Task: estimate the r²SCAN+rVV10 result for a neutral Ni vacancy (site 5 of 5) in VNi14Ga in P4/mmm (32-atom cell, from the pure elements) (remark: doubtful: it includes the strain energy of another functional's geometry).
Answer: formation energy 1.77 eV

Task: estimate the rev-vdW-DF2 result for neutral antisite Ag on the Au sublattice (site 2 of 2) in Au$_6$AgSn in P-6m2 (24-atom simulation cell, with respect to the elemental phases) (remark: doubtful: it includes the strain energy of another functional's geometry).
Answer: formation energy -0.11 eV

Task: estimate the HSE result for a neutral Cu interstitial in InGa5As5Sb in Pm (24-atom cell, from the pure elements) (remark: doubtful: it includes the strain energy of another functional's geometry).
Answer: formation energy 1.94 eV

Q: What does SOGGA11 give for a neutral Ir-site vacancy (site 1 of 4) in ScTi$_2$Ir$_9$ in P4/mmm (48-atom simulation cell, with respect to the elemental phases) (remark: doubtful: it includes the strain energy of another functional's geometry)?
A: The formation energy is 2.02 eV.

Task: estimate the r²SCAN result for neutral antisite Sb on the In sublattice (next to 2 P and 2 Sb) in In$_5$AlP$_4$Sb$_2$ in Pmm2 (24-atom simulation cell, with respect to the elemental phases).
Answer: formation energy 1.84 eV

Task: estimate the HSE06+D3(BJ) result for neutral interstitial He in InSbCl$_6$ in P312 (24-atom simulation cell, with respect to the elemental phases) (remark: doubtful: it includes the strain energy of another functional's geometry).
Answer: formation energy 0.20 eV

Task: estimate the MACE-MPA-0 (machine-learned potential) result for a neutral Se-site vacancy (site 2 of 2) in Y$_6$Ge$_2$Se$_3$S in P-1 (36-atom simulation cell, with respect to the elemental phases).
Answer: formation energy 4.24 eV

Task: estimate the MACE-MPA-0 (machine-learned potential) result for a neutral native Te interstitial in PbCdSeTe in P1 (36-atom simulation cell, with respect to the elemental phases) (remark: doubtful: it includes the strain energy of another functional's geometry).
Answer: formation energy 0.68 eV

Q: What does BEEF-vdW give for a neutral Mo vacancy in Mo3Se3I in R-3 (28-atom cell, from the pure elements) (remark: doubtful: it includes the strain energy of another functional's geometry)?
A: The formation energy is 1.89 eV.

Q: What does r²SCAN+rVV10+SOC give for a neutral Pt-on-Rh antisite in RhPtGe in F-43m (24-atom cell, from the pure elements)?
A: The formation energy is 0.16 eV.

Task: estimate the MACE-MPA-0 (machine-learned potential) result for a neutral Si interstitial in La8SiBi5 in I-4 (28-atom cell, from the pure elements).
Answer: formation energy -0.13 eV

Task: estimate the r²SCAN result for a neutral B-site vacancy in Ru$_2$NiB$_2$ in P4/mbm (40-atom simulation cell, with respect to the elemental phases).
Answer: formation energy 0.64 eV

Task: estimate the DFT-LDA result for a neutral native Y interstitial in BaYB$_{12}$ in P4/mmm (28-atom simulation cell, with respect to the elemental phases) (remark: doubtful: it includes the strain energy of another functional's geometry).
Answer: formation energy 3.75 eV

Q: What does vdW-DF give for neutral antisite W on the Mo sublattice (next to 8 W) in W$_2$Mo$_5$ in I4/mmm (35-atom host supercell, W-rich regime) (remark: doubtful: it includes the strain energy of another functional's geometry)?
A: The formation energy is 0.08 eV.

Task: estimate the GGA-PBEsol result for a neutral Ni-site vacancy in Zr$_3$PtNi$_2$Zn$_3$ in P31m (27-atom simulation cell, with respect to the elemental phases).
Answer: formation energy 1.93 eV

Q: What does r²SCAN+rVV10 give for a neutral Cu-site vacancy (site 2 of 3) in tricopper silicide in C2/m (32-atom host supercell, Cu-rich regime) (remark: doubtful: it includes the strain energy of another functional's geometry)?
A: The formation energy is 0.83 eV.

Q: What does PET-OMAD-S (machine-learned potential) give for a neutral Cd-site vacancy (next to 4 Se) in Mg$_2$Cd$_4$S$_3$Se$_3$ in P3m1 (48-atom simulation cell, with respect to the elemental phases)?
A: The formation energy is 3.08 eV.

Task: estimate the PBEsol+D3 result for neutral interstitial F in NaGaGeO$_4$ in I-4 (35-atom simulation cell, with respect to the elemental phases) (remark: doubtful: it includes the strain energy of another functional's geometry).
Answer: formation energy -0.28 eV

Task: estimate the MACE-MPA-0 (machine-learned potential) result for a neutral Bi-site vacancy (site 1 of 2) in Ca$_8$AuBi$_5$ in I-4 (28-atom simulation cell, with respect to the elemental phases).
Answer: formation energy 1.88 eV

Q: What does MACE-MPA-0 (machine-learned potential) give for neutral interstitial H in InGa$_3$P$_3$As in Amm2 (32-atom simulation cell, with respect to the elemental phases)?
A: The formation energy is 1.04 eV.

Q: What does optB86b-vdW give for a neutral Ce vacancy (17-fold site) in Ce5Fe2B6 in R-3m (52-atom cell, from the pure elements) (remark: doubtful: it includes the strain energy of another functional's geometry)?
A: The formation energy is 2.18 eV.

Task: estimate the MACE-MPA-0 (machine-learned potential) result for a neutral Te-site vacancy (site 1 of 3) in a sheet of Sb$_4$Se$_3$Te$_3$ (20-atom simulation cell, with respect to the elemental phases).
Answer: formation energy 1.07 eV

Q: What does BEEF-vdW give for a neutral Sn-on-Te antisite (site 7 of 8) in Sn2BiSb3Te8 in Cm (42-atom cell, from the pure elements) (remark: doubtful: it includes the strain energy of another functional's geometry)?
A: The formation energy is 1.31 eV.

Q: What does r²SCAN give for neutral antisite Mn on the Rh sublattice in MnRh$_2$TeO$_8$ in P2/m (24-atom simulation cell, with respect to the elemental phases)?
A: The formation energy is -3.17 eV.